First-principles data

compound; space group; functional; bulk modulus B0 [GPa]
Cd5HgS5Se; P3m1; PET-MAD-S 1.6 (machine-learned potential); 58
Ca2LaP2; R-3m; rVV10; 29
Co5Al2; R-3m; SevenNet-0 (machine-learned potential); 218
K2MgTe2; Ibam; PBEsol; 18
Ca3Zn5O8; P3m1; PBEsol; 108
ordered PtTe1.5S0.5; P-3m1; HSE06+D3(BJ); 76
KNaMgTe2; I-4m2; WC; 19
Sr4Ga2Al; R-3m; PBEsol; 25
NaHTe; P21/m; PBEsol; 16
SnZrSiGeO7; P1; PBEsol; 102
ZrSc3In2Al2; I4mm; HSE06; 83
Zr4AuCu; I422; PBEsol; 128
MgPbSeS; P1; PET-MAD-S 1.6 (machine-learned potential); 31
Zr3CoNi2Si3; P-62m; PET-OMat-S (machine-learned potential); 155
ordered VSi0.75Ge0.25; R3; PET-OMAD-S (machine-learned potential); 175
Li4IClBr2; I-4; PBEsol; 21